Simulation summary

[r²SCAN] m-ZrO₂, gallium substitutional on zirconium adjacent to a chlorine substitutional on oxygen (GaZr–ClO), charge -2, on the O site with 3 Zr at 2.05 to 2.16 Å (remark: such values missed their lab check, which had only other elements): initial-state Zr 3d core-level shift ΔEB with respect to the perfect crystal for the atom at 2.6 Å from the defect centre = -0.20 eV, initial-state Zr 3d core-level shift ΔEB with respect to the perfect crystal for the atom at 3.1 Å from the defect centre = -0.06 eV, initial-state Zr 3d core-level shift ΔEB with respect to the perfect crystal for the atom at 3.4 Å from the defect centre = -0.52 eV, initial-state Zr 3d core-level shift ΔEB with respect to the perfect crystal for the atom at 3.6 Å from the defect centre = -0.46 eV, initial-state Zr 3d core-level shift ΔEB with respect to the perfect crystal for the atom at 4.4 Å from the defect centre = -0.51 eV, initial-state Zr 3d core-level shift ΔEB with respect to the perfect crystal for the atom at 5.0 Å from the defect centre = -0.48 eV